First-principles data

Hf<sub>2</sub>Ti<sub>2</sub>N<sub>3</sub> (001) surface in No. 12, 10.1 Å thick by r²SCAN → surface energy 2.2 J/m2